DFT results

crystal  case  theory  remark  result
Si(100)-(2×1), with one F on each dimer atom  Si atom (in Cl2HSi; bonded to H and 2 Cl, and to F of the surface) of reacted SiHCl3 (split into Cl2FHSi (with F from the slab, with no bond to the surface) and Cl (on Si)), coverage 0.85 per nm²  r²SCAN ΔSCF on r²SCAN+rVV10 geometries  its lab check passed, but had no case like this; other products may be lower  Si 2p3/2 core ionization energy (relative to the vacuum level of the surface with no adsorbate, calibrated using one experimental peak) 109.01 eV; Si 2p3/2 chemical shift referenced to the substrate's own Si 2p3/2 line 3.47 eV; initial-state term of ΔE_B(Si 2p3/2) relative to the substrate line 1.12 eV; final-state contribution to the Si 2p3/2 core-level shift relative to the substrate peak 2.35 eV
an isolated pair of neutral He and Li atoms  lowest electronic state found, relative to the separate atoms  scalar-relativistic LDA  not checked against measurements  energy relative to the separated atoms at R = 1.2 Å 1.283 eV; energy relative to the separated atoms at R = 1.3 Å 0.851 eV; energy relative to the separated atoms at R = 1.4 Å 0.592 eV; energy relative to the separated atoms at R = 1.5 Å 0.436 eV; energy relative to the separated atoms at R = 1.6 Å 0.341 eV; energy relative to the separated atoms at R = 1.8 Å 0.237 eV